First-principles data

According to r2SCAN+rVV10, the ligand transfer F* + AlCl(CH3)2 → Cl* + AlF(CH3)2, which hands Cl to a top Al atom (originally bonded to 5 F; already with 1 Cl in place of as many F) on fivefold-coordinated site on the α-AlF$_{3}$ (01$\bar{1}$2) surface (in-plane supercell area: 1.92 nm2) (remark: this method missed its lab check on barriers; a lower path may exist; other bonds change too; the products lie above the transition state; the saddle covers only part of the step; the saddle may be that of another motion) has an activation barrier from the start of the path of 0.04 eV and a transition state energy with respect to the separated reactants of -1.39 eV.
At the r2SCAN on r2SCAN+rVV10 geometries level, a C atom (bonded to H, 2 C and La; one of 15 alike) of intact adsorbed LaCp3 on hydroxylated α-Al$_{2}$O$_{3}$(0001) slab carrying 15.3 bridging OH groups per square nanometer of surface (adsorbed at an areal density of 0.73/nm²) (remark: less sure, as electrons probably drifted into a level that the hole pulls down) shows a QTAIM charge of C in the presence of the core hole, including the hole's charge of -1.27 e and a gain in QTAIM electron population of the adsorbate due to the core hole (exaggerates the charge transfer) of 0.07.
According to binary-encounter-Bethe (BEB) theory on Hartree-Fock orbitals with an ωB97M-V threshold, gaseous CrBr3 (name: chromium tribromide) (remark: not checked against measurements; its ionization threshold is unsure) has a total electron-impact ionization cross section at 12 eV of 0.367 Å².
According to r2SCAN on HSE06 geometries, tungsten on the gallium site in β-gallium(III) oxide (charge 0, spin 3/2, on the Ga site with 6 O at a mean 2.00 Å, about Cs symmetry, nucleus: Ga with 6 O at 1.92 to 2.08 Å, 3.1 Å from the atom with the most spin, mean of 2 alike) has a ⁶⁹Ga quadrupole coupling constant of -7.41 MHz and a N↑ − N↓ in the atom's Voronoi cell of 0.015 electrons.